ordered Cd<sub>0.25</sub>Zn<sub>0.75</sub>O (No. 6) was studied in revPBE+D3(BJ), where its E<sub>f</sub> equals -1.2 eV per atom.